Calculated properties

rock-salt TiC(110) slab, 12.3 Å thick layer
functional: PET-OMat-S (machine-learned potential)
E_surf: 3.34 J/m^2
expt.: TiC (Fm-3m): mean surface energy 1.19 J/m² (face)

In2Ga3As5(100) slab in I-4m2, 6.2 Å thick layer
functional: PET-MAD-S 1.6 (machine-learned potential)
E_surf: 0.67 J/m^2

FeNiB2(100) slab in Pmn21, 7.7 Å thick layer
functional: LDA
remark: doubtful: it includes the strain energy of another functional's geometry
E_surf: 3.66 J/m^2

FeCoP in Pnma, (001) surface, 12.9 Å film
functional: PBEsol
E_surf: 2.42 J/m^2

In2GaAs3(100) slab in Imm2, 4.2 Å thick layer
functional: PBEsol
E_surf: 0.48 J/m^2

HfTiN2(110) slab in P4/mmm, 4.3 Å thick layer
functional: LDA
E_surf: 1.80 J/m^2

Ni2TlS2(101) slab in I4/mmm, 3.6 Å thick layer
functional: LDA
remark: doubtful: it includes the strain energy of another functional's geometry
E_surf: 0.60 J/m^2

cristobalite-like GeSe2(110) slab in I-42d, 6.1 Å thick layer
functional: optB86b-vdW
remark: doubtful: it includes the strain energy of another functional's geometry
E_surf: 0.63 J/m^2

Li2MgCd(110) slab in Fm-3m, 7.1 Å thick layer
functional: PET-MAD-S 1.6 (machine-learned potential)
E_surf: 0.71 J/m^2

rutile TiO2(100) slab, 9.2 Å thick layer
functional: PBE
remark: doubtful: it includes the strain energy of another functional's geometry
E_surf: 0.68 J/m^2
expt.: TiO2 (rutile, P42/mnm): mean surface energy 2.2 J/m² (anhydrous surface)

CuGaO2 in Pna21, (100) surface, 13.3 Å film
functional: PBEsol
E_surf: 0.80 J/m^2

wurtzite CuCl(11-20) slab in P63mc, 9.3 Å thick layer
functional: PBE+D3(BJ)
remark: doubtful: it includes the strain energy of another functional's geometry
E_surf: 0.20 J/m^2

LaPd2Sb2(100) slab in P4/nmm, 7.0 Å thick layer
functional: PBE
E_surf: 0.77 J/m^2

beta-Ag2Te(010) slab in P21/c, 6.8 Å thick layer
functional: PET-MAD-S 1.6 (machine-learned potential)
E_surf: 0.24 J/m^2

GaAlS3(100) slab in C2/m, 15.1 Å thick layer
functional: PBE
E_surf: 0.15 J/m^2

HInO2(100) slab in Pmn21, 9.8 Å thick layer
functional: revPBE+D3(BJ)
remark: doubtful: it includes the strain energy of another functional's geometry
E_surf: 1.48 J/m^2

B2 YRh(110) slab, 9.6 Å thick layer
functional: PBEsol
E_surf: 1.41 J/m^2

MnS(001) slab in Fm-3m, 9.9 Å thick layer
functional: LDA
remark: not the ground state
E_surf: 0.68 J/m^2

WN(10-10) slab in P63mc, 7.5 Å thick layer
functional: MACE-MPA-0 (machine-learned potential)
E_surf: 1.59 J/m^2

IrCoGeSi(100) slab in P21, 4.7 Å thick layer
functional: r2SCAN
E_surf: 1.24 J/m^2

FeAs2 in Pnnm, (010) surface, 17.6 Å film
functional: PBE
remark: doubtful
E_surf: 1.30 J/m^2

ZrGe in Fm-3m, (001) surface, 16.2 Å film
functional: LDA
remark: doubtful: it includes the strain energy of another functional's geometry
E_surf: 1.17 J/m^2

FeMoSi2 in P21, (100) surface, 9.3 Å film
functional: r2SCAN
remark: doubtful: it includes the strain energy of another functional's geometry
E_surf: 2.60 J/m^2

NbGeCSi(11-20) slab in P3m1, 7.3 Å thick layer
functional: PBE
E_surf: 0.99 J/m^2

NaCl-type LaP(001) slab, 18.1 Å thick layer
functional: WC
remark: doubtful: it includes the strain energy of another functional's geometry
E_surf: 0.69 J/m^2

PdNiSi2(010) slab in Pmc21, 5.8 Å thick layer
functional: PBEsol
E_surf: 2.01 J/m^2

Heusler Ru2FeSn(110) slab, 4.3 Å thick layer
functional: r2SCAN
remark: doubtful: it includes the strain energy of another functional's geometry
E_surf: 1.94 J/m^2

HfWVC3(11-20) slab in P3m1, 6.3 Å thick layer
functional: PET-OMAD-S (machine-learned potential)
E_surf: 3.10 J/m^2

cubic ScN(110) slab, 12.8 Å thick layer
functional: PBEsol
remark: doubtful: it includes the strain energy of another functional's geometry
E_surf: 2.85 J/m^2

periclase (MgO), (001) facet, 10.5 Å thick layer
functional: PET-OMat-S+D3(BJ) (machine-learned potential)
E_surf: 1.37 J/m^2
expt.: surface energy 1.15 J/m² (single crystal, (001) face, 298 K, in air, cleavage)

fluorite-type Al2Cu(110) slab in Fm-3m, 6.1 Å thick layer
functional: PBEsol
remark: doubtful: it includes the strain energy of another functional's geometry
E_surf: 1.43 J/m^2

MgCuAl2 in Cmcm, (001) surface, 10.6 Å film
functional: PBE
remark: doubtful: it includes the strain energy of another functional's geometry
E_surf: 1.37 J/m^2